Task: estimate the r2SCAN ΔSCF result for an O atom (neighbours In at 2.07 Å (which has 5 O), Zn at 2.08 Å (4 O), In at 2.12 Å (5 O); 2.0 Å from the defect) at an O vacancy holding one H (charge -1; as H on metal; the missing O was bonded to 3 In and 1 Zn; nearest metals Zn at 1.5 Å, Zn at 1.7 Å, Zn at 1.8 Å, Zn at 2.4 Å and Zn at 3.2 Å) in glassy InGaZnO4 (remark: not checked against measurements; a learned potential made the glass; metals trap two of the electrons, and in HSE06 such forms are almost never as stable as charge +1; includes a lasting rearrangement of the glass; without the cell's charged background, about 0.2 eV higher per unit of positive charge).
Answer: O 1s BE shift vs. mean O BE of the defect-free film -1.22 eV

Task: estimate the r2SCAN ΔSCF result for a S–vacancy defect pair (S_O–v_Si) in alpha-quartz silicon(IV) oxide [P3_221, #154] (charge 0, atom: O with 2 Si at 1.63 to 1.78 Å, 1.7 Å from the defect) (remark: such values missed their lab check).
Answer: EB(O 1s) − EB(O 1s, perfect crystal) -1.32 eV, initial-state component of the oxygen 1s XPS chemical shift, referenced to the defect-free host -0.81 eV and final-state relaxation contribution to the O 1s BE shift from the perfect-lattice value -0.51 eV